Formula & Case & Theory & Remark & IR intensity per cell with the field normal to the surface [km/mol] \\
\hline
α-cristobalite SiO2(101) with 4.9 single silanols per nm² & band of the antisymmetric Hf-Cl stretch of Cl bonded to Hf (mixed with the torsion of OH bonded to Si; one mode per cell) at the reacting site before the step O-HfCl3* + H2 → O-HfHCl2* + HCl (earlier: HfCl4 binds at O-H and loses Cl as HCl), 1.6 nm² cell & HSE06-D3(BJ) & not checked against measurements; less sure, as it couples to atoms that were held & 4.2 \\